Simulation summary

crystal & symmetry & system & theory & remark & result \\
\hline
Sb-site-doped InSb (F-43m) with 9.0×10²⁰ S atoms per cm³ (6.25% of that sublattice) & - & periodic array of neutral dopants, at the undoped r2SCAN+rVV10 lattice, no spin-orbit coupling & TASK on r²SCAN geometries & not checked against measurements & VBM shift upon doping, with host-core alignment -0.150 eV; retained spectral weight at the valence band maximum (VBM) 91 %; S character of the VBM 1.6 %; change in CBM energy due to doping, with the host atom cores as reference -0.358 eV; band-unfolding weight of the CBM state 91 %; CBM weight on S 3.2 % \\
amorphous In-Ga oxide (In:Ga = 2:1) & - & mean spectrum of 64 random O atoms, defect-free, 1 eV broadening, energy scale calibrated to ZnO's measured peak & r²SCAN with a full core hole & not checked against measurements; a learned potential made the glass & oxygen K-edge photoabsorption cross section at peak 1 of 2 0.95 Mb; O K-edge XANES peak height (absolute cross section, 2nd of 2 peaks) 0.74 Mb \\
ZrSSe monolayer (S-Zr-Se from the bottom) on SnS2, the upper layer displaced by 5/12 of the long diagonal of the cell relative to AbC CbA stacking & - & sites lettered from the bottom, anions in capitals, strained to a common lattice, AbC AcB is at 1/3 & r²SCAN+rVV10 & not checked against measurements & energy measured from that of the AbC AcB stacking sequence 5.57 meV per unit cell; interlayer spacing d (between the facing atomic planes) 3.144 Å; dipole potential step (upper vacuum relative to lower vacuum) -32.7 mV \\
4H-SiC & P63mc & Ga on Si's site next to O on C's site, 4H polytype, charge 0, C1 symmetry, atom: the defect's O, with 2 Si and 1 Ga as neighbours & DFT (r2SCAN) & - & maximum eigenvalue of the atom's 3×3 on-site Hessian block (all other atoms frozen) 19.8 eV/Å²; on-site force constant along the intermediate principal axis (all other atoms fixed) 11.0 eV/Å²; lowest eigenvalue of the single-atom Hessian (all other atoms frozen) 5.05 eV/Å² \\
Ga2O3 in the amorphous state & - & Ga atom (bonded to 5 O; 3.83 Å from the defect) at an O vacancy (charge +2; the missing O was bonded to 3 Ga; nearest metals Ga at 1.7 Å, Ga at 2.0 Å, Ga at 2.8 Å, Ga at 3.3 Å and Ga at 3.3 Å) & DFT (r2SCAN) & not checked against measurements; a learned potential made the glass; includes a lasting rearrangement of the glass; without the cell's charged background, about 0.2 eV higher per unit of positive charge; with the core hole its sign may differ & initial-state contribution to the Ga 1s binding energy shift from the average over Ga atoms in the defect-free film -0.34 eV; defect-induced initial-state shift in the Ga 1s binding energy of the same atom 0.07 eV \\
cristobalite-like GeSe2 & I-42d & K in an interstitial position & r²SCAN+rVV10 & this charge state isn't settled & Q_Bader(K), q = -1 0.78 e; Q_Bader(K), q = -3 0.77 e \\
Hf0.5Zr0.5O2, tetragonal, S.G. P42/nmc, cation sites 3.12% Si and 3.12% Ce & - & stress-free, one quasi-random Hf15Zr15SiCeO64 cell & r²SCAN+rVV10 & the tetragonal cell is distorted, and is tetragonal only on average & mean Z* of Si 3.84 e; mean Z* of Hf 5.28 e; mean Z* of Zr 5.38 e; mean Z* of Ce 5.30 e; mean Z* of O -2.64 e \\
cubic AuAl2 & Fm-3m & dissolved Co, rich limits set by the pure elements or spontaneous vacancies, ignoring other compounds & optB86b-vdW on r²SCAN geometries & the same calculation in r2SCAN missed its lab check & activation energy for Al-vacancy-mediated diffusion at equilibrium under Au-rich conditions, referenced to the most stable site 2.73 eV; equilibrium Ea for Al-vacancy-assisted diffusion from the ground-state site, Al-rich 5.37 eV \\